First-principles data

Calculations on a Sn atom occupying a Zr lattice site (Sn_{Zr}) in Hf3Zr2N5 [C2/m, No. 12] (site fraction 1/6) with PET-OMat-S (machine-learned potential) yield a substitution energy of 6.06 eV.

With WC, we obtain for a (100) slab of ZrTiSi2 [Pmn21, No. 31] (t_film = 3.7 Å) a density of states within about 0.2 eV of the Fermi level of 0.734 states/eV per atom.

With rev-vdW-DF2, we obtain for a nanosheet of alpha-GeSe [Pnma, No. 62] (2 layers thick) (remark: doubtful) a cleavage energy of 0.48 J/m2.

With PBEsol, we obtain for GeSi3 [R-3, No. 148] a density of states within about 0.4 eV of the Fermi level of 0.134 states/eV per atom.

With PBE+D3(BJ), we obtain for a neutral Se-on-W antisite (site 4 of 4) in W4Se7Te [Cm] (24-atom cell) a theoretical gap between filled and empty levels of 0.000 eV.

With PBE, we obtain for a (110) slab of fluorite-type CoSi2 [Fm-3m, No. 225] (t_film = 3.8 Å) a density of states within about 0.2 eV of the Fermi level of 0.653 states/eV per atom.

Calculations on a (110) slab of Li [Fm-3m, No. 225] (t_film = 7.6 Å) with MEAM (force field) yield a surface energy of 0.43 J/m2.

Calculations on a (110) slab of RuGe [Pm-3m, No. 221] (t_film = 12.7 Å) with LDA yield a work function of 5.07 eV.

Calculations on the (10-10) surface of hcp Pb [P63/mmc] (12.0 Å film) with r²SCAN (remark: doubtful) yield a surface energy of 0.30 J/m2. As measured, Pb (fcc, Fm-3m) has a mean surface energy of 0.61 J/m² (best value, extrapolated to 0 K).

With rVV10, we obtain for a neutral Mo vacancy in WTiMo2Te8 [Cm] (24-atom cell) a mean outward shift of the defect site's first shell of neighbours of 0.016 Å and a largest shift of a host atom of 0.477 Å.

Calculations on a (100) slab of Hf2Mo2CN [Cmmm, No. 65] (t_film = 13.9 Å) with PBE (remark: doubtful: it includes the strain energy of another functional's geometry) yield a surface energy of 2.13 J/m2.

With rev-vdW-DF2, we obtain for a neutral Ge vacancy (V_{Ge}) in a sheet of GeSb2Se4 (28-atom host supercell) (remark: doubtful) a work function of 5.04 eV.

Calculations on the (11-20) surface of MgZnO2 [R-3m] (6.1 Å film) with PBE yield a mean distance to the nearest neighbour of 2.011 Å, a distance between the film's outermost nuclei of 4.484 Å and a shortest distance between two atoms of 1.992 Å.

Calculations on the (100) surface of D022 TiAl3 [I4/mmm] (5.7 Å film) with LDA yield a mean distance to the nearest neighbour of 2.676 Å, a distance between the film's outermost nuclei of 3.848 Å and a shortest distance between two atoms of 2.630 Å.

Calculations on a (010) slab of Al5PAs3Sb [Cm, No. 8] (t_film = 8.1 Å) with r2SCAN+D3(BJ) yield an electron affinity of 4.11 eV.

With LDA, we obtain for a nanosheet of W2S3Se [Cm, No. 8] (2 layers thick) (remark: doubtful) an ionization energy of 5.33 eV.

Calculations on a Cr atom occupying a Mn lattice site (Cr_{Mn}) in L12 MnPt3 [Pm-3m, No. 221] (site fraction 1/8) with r²SCAN yield a density of states within about 0.4 eV of the Fermi level of 0.758 states/eV per atom, a spin polarisation near the Fermi level of 21.84 %, a net spin moment of the cell of 35.53 μB and a largest spin moment on one atom of 4.117 μB.

With PBE+D3(BJ), we obtain for a nanosheet of Hf3S4Se2 [Cm, No. 8] (2 layers thick) a cleavage energy of 0.43 J/m2.

With PBEsol, we obtain for a Pb atom occupying an Al lattice site (Pb_{Al}) in InGa3Al2P6 [Pmm2, No. 25] (site fraction 1/4) a substitution energy of 2.46 eV.

Calculations on a (11-20) slab of Ti3NbCN3 [R3m, No. 160] (t_film = 7.6 Å) with r²SCAN (remark: doubtful: it includes the strain energy of another functional's geometry) yield a surface energy of 3.03 J/m2.

With BLYP, we obtain for a (100) slab of FeCoNi [I4mm, No. 107] (t_film = 3.7 Å) a work function of 3.71 eV.

With PW91, we obtain for an Ag atom occupying a Cd lattice site (Ag_{Cd}) (site 2 of 6) in Cd2SSe [P3m1, No. 156] (5.56% Ag substitution) (remark: doubtful: the moment doesn't fit the electron count, so bands are partly filled on this k-mesh) a theoretical widest gap near the Fermi level of 0.483 eV and a theoretical gap between filled and empty levels of 0.000 eV.

Calculations on a Fe atom occupying a Ga lattice site (Fe_{Ga}) in GaAl3N4 [P3m1, No. 156] (site fraction 1/4) with revPBE yield a net spin moment of the cell of 5 μB and a largest spin moment on one atom of 3.873 μB.

With PBEsol, we obtain for RbTiPBr2 [P-6m2, No. 187] a lattice constant a of 4.179 Å, a lattice constant c of 9.568 Å, a density of 3.720 g/cm³, a mean distance to the nearest neighbour of 2.648 Å and a mean distance from Rb to its 6 nearest neighbours of 3.274 Å.

With PET-OMAD-S (machine-learned potential), we obtain for the (11-20) surface of Sn2Si3C4Ge [P3m1] (5.2 Å film) a surface energy of 1.34 J/m2.

Calculations on BiSbSe3 [R3m, No. 160] with PBE+D3(BJ) yield a shear modulus (Hill average) of 25.38 GPa, a Young's modulus (Hill average) of 63.00 GPa, an elastic constant C11 of 90.03 GPa, an elastic constant C12 of 24.50 GPa, an elastic constant C13 of 25.69 GPa and an elastic constant C33 of 48.37 GPa.

With RPBE, we obtain for a nanosheet of Pb2SO (remark: doubtful: the cell and its end members may not have kept one structure) an energy of mixing from PbO and PbS as such sheets of 251.9 meV/atom.

Calculations on B2NP [R3m, No. 160] with PET-MAD-S 1.6 (machine-learned potential) (remark: without LO-TO splitting) yield a highest zone-center phonon frequency of 1010 cm-1.

With PBE, we obtain for a sheet of Ta3WS8 a work function of 5.94 eV.

With r²SCAN, we obtain for a Pb atom occupying an Ag lattice site (Pb_{Ag}) in RbAgO [I4/mmm, No. 139] (site fraction 1/12) a largest spin moment on one atom of 0.195 μB.

Calculations on Ge2SiN4 [P21/m, No. 11] with PBE0 yield a theoretical band gap of 4.97 eV.

With PBE, we obtain for a nanosheet of Cr2ICl5 a largest spin moment on one atom of 2.898 μB.